| Compound | Space group | Functional | Remark | Enthalpy of formation [eV atom⁻¹] |
|---|---|---|---|---|
| Cd$_{4}$ZnTe$_{5}$ | R3m | r²SCAN | - | -0.55 |
| BAl$_{6}$Sb$_{3}$As$_{4}$ | C2/m | AM05 | doubtful: it includes the strain energy of another functional's geometry | 0.15 |
| In$_{3}$Al$_{2}$As$_{4}$Sb | R3m | HSE | - | -0.37 |
| Mg$_{2}$ZrRh$_{4}$In | P4/mmm | LAK | - | -0.75 |